Simulation summary

When the N2H4* → 2 NH2* step on Ir(111) bearing an adlayer of 2.9 CH2CHCH2/nm² (1.03 nm² cell) is calculated with harmonic transition-state theory on RPBE//rev-vdW-DF2 (remark: the layer rearranges into a higher form than its reference, and a lower one may exist), the log10 k_fwd (s⁻¹) at 200 °C is 8.0, the log10 k_fwd (s⁻¹) at 300 °C is 8.7, the log10 k_fwd (s⁻¹) at 400 °C is 9.3 and the log₁₀(k_−1/s⁻¹), reverse step, per site with θ = 1 for each reacting adsorbate, T = 300 °C is 0.1. We ran harmonic transition-state theory on RPBE//rev-vdW-DF2 on the reaction NbBr5* → NbBr4* + Br* on Si-terminated NbSi2(10-12) precovered with 16.9 Nb per nm² (1.53 nm² cell) (remark: the surface itself rearranges; a bond is so stretched that an adsorbate may be little more than its pieces; the layer rearranges into a lower form than its reference; an adsorbed state may be short-lived; it may split as it lands; counts from the reactant's rearranged layer; the layer is metastable; only an estimate, as no saddle converged; may be too fast, as any rise to the separated fragments isn't counted) and found that its log10 k_fwd (s⁻¹) at 200 °C is 10.6, its log10 k_fwd (s⁻¹) at 300 °C is 10.9 and its log10 k_fwd (s⁻¹) at 400 °C is 11.1.